DFT results

r²SCAN gives PtAg (#164) a ρ(300 K) of 6.8 μΩ-cm.
r²SCAN gives ZrAg$_{5}$Sb (#123) a ρ(300 K) of 46.9 μΩ-cm.
r²SCAN gives Ni2CuZn5 (I4/mmm) a ρ(300 K) of 6.7 μΩ-cm.
r²SCAN gives VRh$_{3}$ (#221) a ρ(300 K) of 10.4 μΩ-cm.
r²SCAN predicts that VGe (#198) (lattice parameters set to TaGe values) has a ρ(300 K) of 70.4 μΩ-cm.
GGA-PBEsol gives Zr$_{5}$TiSi$_{4}$ (#83) a ρ(300 K) of 38.0 μΩ-cm.
GGA-PBEsol predicts that CaScTaAu2 (I-4m2) (remark: doubtful) has a ρ(300 K) of 163.5 μΩ-cm.
r²SCAN gives MoRu$_{3}$Al$_{2}$ (#65) a ρ(300 K) of 18.9 μΩ-cm.
GGA-PBEsol predicts that HfW2Si6 (C222) has a ρ(300 K) of 62.9 μΩ-cm.
GGA-PBEsol predicts that B$_{4}$N$_{3}$As (#156) (biaxially strained by +1.2% in the (0001) plane) has a ρ(300 K) of 67.7 μΩ-cm.
GGA-PBEsol predicts that Ti$_{2}$AgAl$_{8}$ (#123) has a ρ(300 K) of 30.6 μΩ-cm.
r²SCAN predicts that CaLaSi$_{2}$ (#38) has a ρ(300 K) of 59.9 μΩ-cm.
r²SCAN gives NbWMo (#156) a ρ(300 K) of 4.3 μΩ-cm.
GGA-PBEsol gives NbRuC (#156) (remark: doubtful) a ρ(300 K) of 60.0 μΩ-cm.
r²SCAN gives Ti4WRu3 (I4/mmm) a ρ(300 K) of 20.8 μΩ-cm.
GGA-PBEsol gives Ru$_{4}$RhPt (#187) a ρ(300 K) of 11.4 μΩ-cm.
GGA-PBEsol predicts that TiPtZn (Cmcm) (on the lattice of HfPtZn) has a ρ(300 K) of 72.6 μΩ-cm.
GGA-PBEsol gives Sc$_{4}$RuAg$_{3}$ (#123) a ρ(300 K) of 18.8 μΩ-cm.
r²SCAN predicts that W$_{3}$Mo$_{5}$ (#229) has a ρ(300 K) of 6.2 μΩ-cm.
r²SCAN predicts that CoGaAl$_{2}$ (#63) has a ρ(300 K) of 19.7 μΩ-cm.
r²SCAN gives LaScZn4 (P6/mmm) a ρ(300 K) of 50.1 μΩ-cm.
r²SCAN gives TaZnGa2 (P4/mmm) a ρ(300 K) of 22.1 μΩ-cm.
r²SCAN predicts that Ti$_{4}$SiC$_{2}$S (#187) has a ρ(300 K) of 29.0 μΩ-cm.
GGA-PBEsol predicts that AgCuAl$_{2}$ (#25) (lattice parameters set to AgCuZn$_{2}$ values) has a ρ(300 K) of 8.3 μΩ-cm.